Calculated properties

1. Cd6S5Se [R3m]: r2SCAN formation energy -0.78 eV atom⁻¹
2. SiBi₄Se₇ [P-3m1]: rVV10 bulk modulus B 40 GPa
3. B₅Al₃PSb₇ [Pmm2], -1.6% [100] uniaxial strain: WC DOS near E_F (about ±0.4 eV) 0.092 states/eV per atom
4. Pd₂Pb [P6₃/mmc], -2% isotropic strain within the (0001) plane: r2SCAN unit cell dimension a 4.567 angstrom, c-axis length 5.860 angstrom, density ρ 13.18 g cm⁻³, average nearest-neighbor distance 2.734 angstrom, minimum distance from Pd to its nearest neighbors 2.637 angstrom, first-shell Pd bond distance (max.) 3.016 angstrom
5. Mn₂HfWO₈ [Cmmm]: PBEsol+DMFT maximum dynamically screened moment of a d shell in the paramagnetic state 3.859 μB, maximum instantaneous local moment of a d shell 3.944 μB
6. FeAgCu₂ [I-4m2]: PBEsol (remark: without LO-TO splitting) ω_max(Γ) 250 1/cm
7. Cs₂Ca₂PAs [P4mm]: PBEsol unit cell dimension a 5.081 angstrom, c-axis length 8.055 angstrom, density ρ 3.609 g cm⁻³, average nearest-neighbor distance 3.140 angstrom
8. HfCrAl₆ [P4/mmm]: r2SCAN (remark: doubtful) softest optical mode frequency at q = 0 (negative if unstable) 135.0 1/cm
9. MoZn [I4/mmm], +2% isotropic strain within the (100) plane: r2SCAN+rVV10 atomic volume 15.1 Å3/atom
10. FeCoNi14 [Amm2]: r2SCAN+rVV10 magnetic moment 0.95 Bohr magnetons per atom
11. Ti₄RuCo₄Ni [P4/mmm], +0.75% isotropic strain within the (001) plane: PBEsol atomic volume 12.5 Å3/atom
12. Y₂ScGaN₄ [Fmmm]: HSE06 atomic volume 12.5 Å3/atom